DFT results

When Ge incorporated on the C sublattice (Ge_C) in 4H-SiC (4H, C(h) site, neutral defects at 1×10²⁰ cm⁻³, directionally averaged) is calculated with PBEsol (partly with r2SCAN force constants) + T-matrix and Boltzmann transport (remark: the same calculation in r2SCAN missed its lab check), the κ_L at 200 K is 277 W m⁻¹ K⁻¹, the κ_L at 400 K is 125 W m⁻¹ K⁻¹ and the κ_L at 600 K is 85.9 W m⁻¹ K⁻¹. We ran PBEsol (partly with r2SCAN force constants) + T-matrix and Boltzmann transport on a vacancy on O's site in beta-Ga2O3 (C2/m) (fourfold O site, neutral, 1e20 defects/cm³, averaged over directions) (remark: the same calculation in r2SCAN missed its lab check; a lower structure may have been missed; this charge state may not be the stable one) and found that its κ_L at 200 K is 21.0 W m⁻¹ K⁻¹, its κ_L at 400 K is 10.5 W m⁻¹ K⁻¹ and its κ_L at 600 K is 7.11 W m⁻¹ K⁻¹. When the Si interstitial (Si_i) in cubic C (Fd-3m) (neutral defect with 2 unpaired electrons, concentration 1 × 10²⁰ cm⁻³) is calculated with r2SCAN + T-matrix and Boltzmann transport (remark: this method missed its lab check; leaves out scattering by the defect's spin or reorientation), the κ_L at 200 K is 1010 W m⁻¹ K⁻¹, the κ_L at 400 K is 428 W m⁻¹ K⁻¹ and the κ_L at 600 K is 361 W m⁻¹ K⁻¹. When the W interstitial (W_i) in AlN (neutral defects, 1 × 10²⁰ cm⁻³, directionally averaged) is calculated with PBEsol (partly with r2SCAN force constants) + T-matrix and Boltzmann transport (remark: the same calculation in r2SCAN missed its lab check; from a small supercell, whose images affect the defect strongly), the κ_L at 200 K is 93.4 W m⁻¹ K⁻¹, the κ_L at 400 K is 64.1 W m⁻¹ K⁻¹ and the κ_L at 600 K is 50.7 W m⁻¹ K⁻¹. We ran PBEsol (partly with r2SCAN force constants) + T-matrix and Boltzmann transport on Nb incorporated on the In sublattice (Nb_In) in rhombohedral ZnInGaO4 (R3m) (ordered cell, q = +2, no phonon-electron scattering, n_def = 1e20 cm⁻³, isotropic average) (remark: the same calculation in r2SCAN missed its lab check on dopants that give free carriers; the defect's scattering is probably a little low; the change in the bonds probably reaches beyond the atoms calculated; the real, disordered material conducts heat much less well) and found that its κ_L at 200 K is 29.9 W m⁻¹ K⁻¹, its κ_L at 400 K is 13.7 W m⁻¹ K⁻¹ and its κ_L at 600 K is 8.92 W m⁻¹ K⁻¹. When As incorporated on the Sb sublattice (As_Sb) in AlSb (charge q = 0, n_def = 1×10²⁰ cm⁻³) is calculated with PBEsol (partly with r2SCAN force constants) + T-matrix and Boltzmann transport (remark: the same calculation in r2SCAN missed its lab check), the κ_L at 200 K is 47.0 W m⁻¹ K⁻¹, the κ_L at 400 K is 22.8 W m⁻¹ K⁻¹ and the κ_L at 600 K is 14.5 W m⁻¹ K⁻¹. We ran r2SCAN + T-matrix and Boltzmann transport on a substitutional Au impurity (Au_Si) in Si (+1 charge state, 1 × 10²⁰ defects per cm³, excluding phonon scattering by free carriers) (remark: this method missed its lab check on dopants that give free carriers; rough, as its electronic state depends on the k-points; rough, as an atom is too loosely held to be harmonic; sensitive to a small gap between the defect's levels) and found that its κ_L at 200 K is 29.4 W m⁻¹ K⁻¹, its κ_L at 400 K is 24.8 W m⁻¹ K⁻¹ and its κ_L at 600 K is 20.4 W m⁻¹ K⁻¹. We ran PBEsol (partly with r2SCAN force constants) + T-matrix and Boltzmann transport on the Si interstitial (Si_i) in alpha-Al2O3 (R-3c) (q = +4, defect density 1×10²⁰ cm⁻³, without phonon-carrier scattering, orientational average) (remark: the same calculation in r2SCAN missed its lab check on dopants that give free carriers; the defect's scattering is probably a little low) and found that its κ_L at 200 K is 42.9 W m⁻¹ K⁻¹, its κ_L at 400 K is 19.6 W m⁻¹ K⁻¹ and its κ_L at 600 K is 13.5 W m⁻¹ K⁻¹.